Calculated properties

Formula & Space group & System & Functional & Remark & Result \\
\hline
2H-MoSe₂ & - & Mo-site Ag & HSE06 & - & d_NN(Ag–Se) at q = -2 2.55 Å; displacement of Ag from the lattice site in charge state -2 0.36 Å \\
orthorhombic Sb₂Se₃ & - & Ag interstitial & DD-RSH-CAM & - & d_NN(Ag–Se) at q = +3 2.55 Å; d_NN(Ag–Se) at q = +1 2.52 Å; d_NN(Ag–Se) at q = -1 2.64 Å \\
cristobalite-like GeSe₂ & I4̄2d & Ge-site Ag & HSE06 & this charge state isn't settled & d_NN(Ag–Se) at q = -3 2.62 Å; displacement of Ag from the lattice site in charge state -3 0.02 Å \\